Ca2RuO4 (Cmce), -2% (001) biaxial strain; r2SCAN; longest center-to-vertex distance in the O coordination polyhedron: 2.227 Å; lattice strain Δd/d_0 of the (001) planes: 2.454 %
ordered Ge0.5Si0.5O2 (P2), -1% axial strain in the [001] direction; r2SCAN; longest center-to-vertex distance in the O coordination polyhedron: 1.742 Å; average lateral strain: 0.199 %